Computed values

At the r2SCAN level, the (001) SnZnO2 surface in P-1, no. 2 (thickness t = 4.4 Å) (remark: doubtful: it includes the strain energy of another functional's geometry) shows a surface formation energy of 0.3 J/m2.
According to PBEsol, a two-dimensional (2D) nanosheet of GeS has an ionisation energy of 4.6 eV.
According to vdW-DF2, the (11-20) Ru2Rh2Co3 surface in R3m, no. 160 (thickness t = 3.9 Å) has a mean density of states in a window of roughly ±0.2 eV centred on EF of 1.624 states/eV per atom, a spin polarisation near the Fermi level of -24.58 % and a largest atomic spin magnetic moment of 1.868 μB.
At the HSE06 level, the (010) Ba2Au2Sn surface in Immm, no. 71 (thickness t = 6.4 Å) shows a theoretical smallest valence-to-conduction band gap at the same k-point of 0.530 eV.
At the r2SCAN+D4 level, the neutral phosphorus vacancy (site 1 of 2) in Ga3PAsSb in P1, no. 1 (24-atom host supercell, chemical potentials taken from the elemental phases) (remark: doubtful: it includes the strain energy of another functional's geometry) shows a formation energy of 3.5 eV.
According to optB88-vdW, the (100) Mg2LaZn4 surface in I4/mmm, no. 139 (thickness t = 6.9 Å) (remark: doubtful) has a mean density of states in a window of roughly ±0.2 eV centred on EF of 0.747 states/eV per atom.
According to HSE06, a (110)-oriented film of Pd3In2Sb (thickness ≈ 12 Å, indices referred to the ordered cell, Cd substituted for the outermost In) has a theoretical E_gap of 0.0 eV.
According to HISS, a (100)-oriented film of YPd2Au8 (thickness ≈ 7 Å, indices referred to the ordered cell, Li substituted for the outermost Au) has a theoretical E_gap of 0.0 eV.
At the r2SCAN level, CdIn2SnAs3P in Cm, no. 8 shows a Debye temperature from elastic wave velocities of 254.4 K.
According to PBEsol, the (11-20) HgBiAs surface in R3m, no. 160 (thickness t = 4.0 Å) has a work function of 4.4 eV.
According to PBEsol, B substituting for C (next to 2 Ta and 4 Ti) in Ti2TaNbC4 in Pmmm (1 in 16) has a substitution energy of 0.6 eV.
At the HSE06 level, a neutral O vacancy (site 3 of 4) in ScAgV2O7 in C2 (33-atom cell) shows a theoretical energy gap between occupied and unoccupied states of 1.552 eV, a total spin magnetic moment of the cell of 2 μB and a largest atomic spin magnetic moment of 0.757 μB.
At the PBEsol level, the (110) surface of DyCd in Pm-3m (7.9 Å film) shows a surface formation energy of 0.8 J/m2.
According to r2SCAN, Bi substituting for Sn in a sheet of SnGeSe4 (1 in 4) has a theoretical largest energy gap near the Fermi level of 0.543 eV and a theoretical energy gap between occupied and unoccupied states of 0.000 eV.
According to r2SCAN, a sheet of ZrSe2Cl2 has an EA of 4.4 eV.
At the PET-OMAD-S (machine-learned potential) level, Ta4MoRuC2N4 in Cm shows an E_f of -0.5 eV per atom.
According to PBEsol, cobalt substituting for copper in MgPtCuIn in F-43m, no. 216 (sublattice concentration 1/8) has a mean density of states in a window of roughly ±0.4 eV centred on EF of 0.344 states/eV per atom, a spin polarisation near the Fermi level of -5.11 %, a total spin magnetic moment of the cell of 0.667 μB and a largest atomic spin magnetic moment of 0.820 μB.
At the PBEsol level, iron substituting for nickel in Ni2GeO4 in I41/amd, no. 141 (sublattice concentration 1/8) shows a substitution energy of -0.5 eV.
According to LDA, a (001)-oriented film of YAl (~11 Å thick) has a mean density of states in a window of roughly ±0.2 eV centred on EF of 0.888 states/eV per atom.
At the PBEsol level, tin substituting for platinum in PtN2 in Pa-3, no. 205 (sublattice concentration 1/8) shows a theoretical largest energy gap near the Fermi level of 1.294 eV and a theoretical energy gap between occupied and unoccupied states of 1.294 eV.
At the r2SCAN level, yttrium substituting for titanium in Cu3Au-type TiPt3 (sublattice concentration 1/8) (remark: doubtful) shows a substitution energy of -0.8 eV.
According to r2SCAN, the (110) Nb2Rh2InSb surface in I-42d, no. 122 (thickness t = 4.3 Å) has a mean nearest-neighbour distance of 2.516 Å, a distance between the top and bottom atomic planes of the slab of 2.741 Å and a closest atom–atom distance of 2.386 Å.
According to MACE-MPA-0 (machine-learned potential), Ni4Au2Sn7 in C2/m, no. 12 has a bulk modulus B0 of 87 GPa.
At the r2SCAN+rVV10 level, the (11-20) La3Bi2Te surface in P-3m1, no. 164 (thickness t = 9.2 Å) shows a surface formation energy of 1.0 J/m2.
At the SOGGA level, a (100)-oriented film of Cs2MoOF5 (≈10-Å-thick layer, film plane {110} in the underlying cubic frame, outermost F exchanged for Br) shows an EA of 4.2 eV.
At the N12 level, the (101) NiGe4 surface in P4/nbm, no. 125 (thickness t = 3.8 Å) (remark: doubtful: it includes the strain energy of another functional's geometry) shows a surface formation energy of 0.7 J/m2.
At the DD-r2SCANH level, a neutral Y interstitial in RbYTl2Cl6 in R3 (30-atom cell) shows a theoretical largest energy gap near the Fermi level of 3.349 eV, a theoretical energy gap between occupied and unoccupied states of 1.766 eV, a total spin magnetic moment of the cell of 1 μB and a largest atomic spin magnetic moment of 0.216 μB.
According to PBEsol+DMFT, Ta2RuNiSi2 in R3m, no. 160 has a theoretical E_gap of 0.7 eV.
According to PBEsol, ThSi2-type YSi2 has a mean density of states in a window of roughly ±0.4 eV centred on EF of 0.428 states/eV per atom.
According to WC, Ca3LaAu4 in Im-3m, no. 229 has a mean density of states in a window of roughly ±0.4 eV centred on EF of 0.672 states/eV per atom.
According to PBEsol, a (110)-oriented film of PbO2 (~9 Å thick) has an EA of 6.5 eV.
At the r2SCAN+SOC level, SrY2F8 in C2 (remark: doubtful) shows a directionally averaged hole effective mass (harmonic mean) of 2.804 m_e.